Computed values

| formula | symmetry | case | method | remark | result |
|---|---|---|---|---|---|
| GaN | P63mc | recoiling Ga atom, wurtzite structure, bonded to 4 N, 192-atom cell at 0 K, kicked along [-0.7 1 -0.3 0.12], 50° from pointing at a bonded neighbour, on a line that passes 0.8 Å from the Ga atom 3.1 Å ahead, one trajectory after a recoil of 35.7 eV | HSE06 on r2SCAN geometries | not checked against measurements | maximum potential energy along the trajectory relative to the perfect crystal 27.58 eV |
| a-Ga-Zn-O (cation ratio Ga:Zn = 1:2) | - | O atom (bonded to 1 Ga and 2 Zn; 3.78 Å from the defect) at an O vacancy with one H 3.8 Å away (charge -1; as H on metal; the missing O was bonded to 2 Ga and 1 Zn; the metals nearest to the vacant site are Zn at 1.7 Å, Ga at 1.8 Å, Zn at 2.1 Å, Zn at 2.4 Å and Zn at 2.8 Å) | HSE06 on r2SCAN geometries | such values missed their lab check; a learned potential made the glass; metals trap two of the electrons, and in HSE06 such forms are almost never as stable as charge +1 | ¹⁷O C_Q 5.50 MHz |
| IrO2 | P42/mnm | Ge migration by the interstitial mechanism | RPBE on r2SCAN geometries | not checked against measurements | activation energy for migration in the [001] direction 1.06 eV; upper bound on the barrier to 3D long-range migration, Em 1.60 eV; transition-state solution energy of Ge, highest saddle, vs. elemental bulk Ge 4.31 eV |
| a shorted capacitor of polar (Pca21) Hf0.5Zr0.5O2 (001) between Mo(110) electrodes | - | 8 cation planes thick, ordered alloy, bcc Mo strained to fit the film, abrupt single-domain model, polarization counted from cubic fluorite, with Nb in place of the metal of the electrode's first plane at its top interface, polarized toward the top interface | PBEsol with a finer k-mesh on r2SCAN+rVV10 geometries | the same calculation in HSE06 missed its lab check | electron barrier height for polarization directed away from the interface 1.34 eV; Φn (P pointing toward the interface) 1.00 eV; hole Schottky barrier height with polarization pointing away from the interface 2.71 eV; hole barrier height for polarization directed toward the interface 3.05 eV |